Computed values

At the r2SCAN + one-dimensional multiphonon theory with HSE06 coupling level, C replacing O in monoclinic zirconia (on O bonded to 3 Zr at 2.09 Å on average, magnetization 2 μB per cell at charge +2 and 1 μB per cell at charge +1, not the lowest-energy form at charge +1) (remark: one charge is never the lowest (negative U); the spin is unsure; from an extrapolated curve; other routes probably dominate; such values missed their lab check badly, and real capture can be far faster) shows a direct multiphonon electron capture cross-section at 300 K, charge state +2 of 1.3e-16 cm².
At the HSE06 + one-dimensional multiphonon theory level, interstitial N in 3C-SiC (F-43m) (net spin 1 μB at charge +2 and 0 μB at charge +1) (remark: the spin is unsure; other routes probably dominate; such values missed their lab check badly, and real capture can be far faster) shows a direct multiphonon electron capture cross-section at 300 K, charge state +2 of 9.1e-24 cm², a direct multiphonon electron capture cross-section at 150 K, charge state +2 of 7.9e-24 cm², a direct multiphonon electron capture cross-section at 450 K, charge state +2 of 2.1e-23 cm², a direct multiphonon rate coefficient for electron capture at T = 300 K into the defect with initial charge q = +2 of 1.9e-16 cm³/s, a thermal activation energy of σn near 300 K, electron capture at q = +2 of 0.03 eV and a σp(T = 300 K) for direct multiphonon capture of a hole at a defect of charge +1 of 2.6e-19 cm².
According to r2SCAN + one-dimensional multiphonon theory with HSE06 coupling, the Be–Ca complex (Be_Ga–Ca_Ga) in α-gallium nitride (total spin moment of 1 μB in the -1 charge state and 0 μB in the -2 charge state) (remark: the pair isn't bound at some charges; depends on where the coupling is taken; such values missed their lab check badly, and real capture can be far faster) has a direct multiphonon electron capture cross-section at 300 K, charge state -1 of 2.8e-20 cm².
At the HSE06 + one-dimensional multiphonon theory level, C on Al's site next to a vacancy of O in alpha-Al2O3 (R-3c) (net spin 1 μB at charge +2 and 0 μB at charge +1) (remark: one charge is never the lowest (negative U); a lower electronic state was found; one vibration describes it poorly; other routes probably dominate; depends on where the coupling is taken; such values missed their lab check badly, and real capture can be far faster) shows a direct multiphonon electron capture cross-section at 300 K, charge state +2 of 2e-20 cm², a direct multiphonon electron capture cross-section at 150 K, charge state +2 of 3e-20 cm², a direct multiphonon electron capture cross-section at 450 K, charge state +2 of 2.9e-20 cm², a direct multiphonon rate coefficient for electron capture at T = 300 K into the defect with initial charge q = +2 of 3.8e-13 cm³/s and a thermal activation energy of σn near 300 K, electron capture at q = +2 of 0.00 eV.